First-principles data

When the (11-20) surface of LiBSe2 (P3m1) (8.8 Å film) is calculated with PET-MAD-S 1.6 (machine-learned potential), the specific surface energy is -0.4 J m⁻².